DFT results

| crystal | symmetry | method | result |
|---|---|---|---|
| Cs3Ga2F9 | P63/mmc | r2SCAN + spin-orbit coupling | magnitude of the valence-band spin splitting 0.00 meV; linear spin-splitting coefficient for holes 0.00 eV Å; spin splitting ΔCB 0.00 meV; spin-splitting coefficient α for conduction electrons 0.00 eV Å |
| Ti2NbC | C2/m | r2SCAN | zz component of the Ti electric-field-gradient tensor in its principal axis system -0.99 ×10²¹ V/m²; EFG asymmetry parameter η at the Ti site 0.64; abs(CQ) for Ti 5.89 MHz; highest pure quadrupole resonance frequency of titanium 1.21 MHz; zz component of the Nb electric-field-gradient tensor in its principal axis system 5.56 ×10²¹ V/m²; EFG asymmetry parameter η at the Nb site 0.73 |
| Hf2K2O5 | No. 52 | r2SCAN shifted to the HSE06 gap | direct absorption onset at α = 1 μm⁻¹ 6.31 eV; calculated onset–gap separation (E_onset − E_gap) 0.17 eV; direct absorption onset at α = 10 μm⁻¹ 6.64 eV; direct optical absorption coefficient α at λ = 589 nm 0.00 per μm; limiting efficiency of a 0.5-micrometre-thick solar cell based on the direct absorption spectrum 0.0 % |
| wurtzite BAs | P63mc | r2SCAN | conduction-band effective mass 0.31 mₑ |
| C9H6DyN3O7 | No. 2 | r2SCAN+rVV10 | mean atoms-in-molecules (AIM) basin volume for Dy 13.1 Å3; mean atoms-in-molecules (AIM) basin volume for C 7.7 Å3; mean atoms-in-molecules (AIM) basin volume for O 15.8 Å3; mean atoms-in-molecules (AIM) basin volume for N 13.6 Å3; mean atoms-in-molecules (AIM) basin volume for H 3.9 Å3 |
| CsCmPo2 | No. 166 | r2SCAN+rVV10 shifted to the HSE06 gap | zero-frequency electronic refractive index 2.69; high-frequency dielectric constant ε∞ 7.22; refractive index n (λ = 589 nm) 3.25; static electronic birefringence 0.204; birefringence (λ = 589 nm) 0.557; direct absorption onset at α = 1 μm⁻¹ 1.89 eV |
| AgNbO3 | R3c | r2SCAN | zz component of the Ag electric-field-gradient tensor in its principal axis system 4.31 ×10²¹ V/m²; EFG asymmetry parameter η at the Ag site 0.00; zz component of the Nb electric-field-gradient tensor in its principal axis system 2.29 ×10²¹ V/m²; EFG asymmetry parameter η at the Nb site 0.00; abs(CQ) for Nb 17.7 MHz; highest pure quadrupole resonance frequency of niobium 2.95 MHz |
| La2AuSn | Amm2 | r2SCAN | interband part of Im ε(ω) at a photon energy of 0.5 eV 35; interband part of Im ε(ω) at a photon energy of 0.75 eV 20; interband part of Im ε(ω) at a photon energy of 1 eV 20; interband part of Im ε(ω) at a photon energy of 1.25 eV 27; interband part of Im ε(ω) at a photon energy of 1.5 eV 22; interband part of Im ε(ω) at a photon energy of 2 eV 17 |
| Au4La3Ge2 | No. 12 | r2SCAN | occupation n_4s per Ge atom 1.5; mean energy of the filled germanium 4s states measured from the Fermi level -8.48 eV; occupation n_4p per Ge atom 3.2; mean energy of the filled germanium 4p states measured from the Fermi level -2.30 eV |
| AgB2S4O16 | No. 2 | r2SCAN | magnetization 0.039 T |
| C4H16Cl6N2Sn | No. 58 | r2SCAN+rVV10 | ΔEf -0.55 eV atom⁻¹ |
| Au3AgCa3 | No. 44 | r2SCAN | ħω_p 4.29 eV; root mean square (RMS) electron velocity on the Fermi surface 6.32 ×10⁵ m/s; ρ0λ product 18.5 ×10⁻¹⁶ Ω m²; smallest principal plasma frequency 3.59 eV; maximum plasma frequency 4.95 eV; resistivity–mean free path product along the best axis 15.2 ×10⁻¹⁶ Ω m² |
| Pm2UO6 | Immm | r2SCAN | hole effective mass along a 1.1 mₑ; mh* along b 2.0 mₑ; hole effective mass along the c axis 2.5 mₑ |
| GaMn2Ti3 | No. 123 | r2SCAN | average volume per atom 13.9 Å3/atom |
| C7H7N5O3 | No. 2 | r2SCAN+rVV10 | electron effective mass in a direction tilted 11 degrees from the a axis 2.5 mₑ; effective electron mass at 17° to the ab-plane normal 5.8 mₑ; effective mass of electrons at an angle of 19° to the crystallographic b axis 6.6 mₑ |
| ZnRuCoGe | No. 216 | r2SCAN | real part of the relative permittivity at 633 nm -3.5; imaginary part of the dielectric constant at a wavelength of 633 nm 19 |